DFT results

BaYAg4 (F-43m); PET-OMAD-S (machine-learned potential); K0: 59 GPa
TaGe2 (Pnma, #62), on the lattice of MoGe2; MACE-MPA-0 (machine-learned potential); K0: 211 GPa
AuAg3LaSi2 (Amm2, #38); SevenNet-l3i5 (machine-learned potential); K0: 90 GPa
ZrSSe (Pmn2_1, #31); r2SCAN+D3(BJ); K0: 35 GPa
Ir3Cr (Pm-3m, #221); DFT-PBEsol; K0: 349 GPa
Zr3CdO (Cmcm, #63); DFT-r2SCAN; K0: 131 GPa
GaZnAg2Pd4 (P4/mmm, #123), on the lattice of Pd4Ag2ZnHg; PET-MAD-S 1.6 (machine-learned potential); K0: 89 GPa
GaZnCuSe3 (Cc, #9); PET-OMat-S (machine-learned potential); K0: 58 GPa
Zr3SiO (Cmcm, #63); MACE-MPA-0 (machine-learned potential); K0: 153 GPa
AuCuAgI2Br2 (Aem2, #39); GFN1-xTB (tight binding) (remark: doubtful: it relaxed to a cell whose proportions differ from the given one's by over 8%); K0: 17 GPa
InHfSc2 (P4/mmm, #123); WC; K0: 81 GPa
PbSr4SeI2 (P2/m, #10); SevenNet-0 (machine-learned potential) (remark: doubtful: it relaxed to a cell whose proportions differ from the given one's by over 8%); K0: 19 GPa
RhSc2Mg (P4/mmm, #123); DFT-PBEsol; K0: 69 GPa
Sn2AuPd9 (P4/mmm, #123); DFT-r2SCAN; K0: 169 GPa
GaMn2S4 (Fd-3m, #227); DFT-r2SCAN (remark: not the ground state); K0: 85 GPa
Ag3Ni5 (Pmm2, #25); EAM (force field); K0: 119 GPa